Computed values

| crystal | space group | experiment | theory | E$_{f}$ [eV per atom] |
|---|---|---|---|---|
| Li$_{2}$SnSe$_{3}$ | Cc, No. 9 | - | r²SCAN | -1.0 |
| NaBa$_{2}$O | I4/mcm, No. 140 | - | GGA-PBEsol | -1.3 |
| gamma-GaSe | R3m | GaSe (phase not stated): formation enthalpy -38.5 kcal/mol (298 K) | r²SCAN+rVV10 | -0.7 |
| K2O2 | P-62m | K2O2 (Cmce): formation enthalpy -494.1 kJ/mol (298.15 K) | r²SCAN | -1.2 |
| Cs$_{2}$Ge$_{2}$Br$_{3}$Cl$_{3}$ | P3m1, No. 156 | - | r²SCAN+rVV10 | -1.4 |
| NaLiY$_{2}$O$_{4}$ | C2, No. 5 | - | r²SCAN | -3.1 |
| YMg2InTe4 | R3m | - | r²SCAN+rVV10 | -1.0 |
| MgAg5Zn4 | C2/m | - | r²SCAN | -0.1 |
| ZnCN$_{2}$ | P4$_{2}$/mmc, No. 131 | - | GGA-PBEsol | 0.0 |
| SbIO$_{6}$ | Pn$\bar{3}$, No. 201 | - | r²SCAN+rVV10 | -0.7 |
| NbIBrCl3 | P21 | - | r²SCAN+rVV10 | -1.2 |
| NaCu$_{2}$S$_{2}$ | P$\bar{3}$m1, No. 164 | - | r²SCAN+rVV10 | -0.7 |
| CsHfS2 | R-3m | - | GGA-PBE | -1.4 |
| K2Hg3Sn2F12 | C2/m | - | r²SCAN+rVV10 | -2.5 |
| ScNbTc4 | F-43m | - | r²SCAN | -0.2 |
| Pd2PtH2 | Imm2 | - | r²SCAN | -0.1 |